First-principles data

trigonal RbPdO$_{6}$Br (P312), cell parameters taken from CsPdO$_{6}$Br / PBEsol+DMFT / largest lasting moment of a d shell in the paramagnet: 0.007 μB / largest instantaneous moment of a d shell: 1.123 μB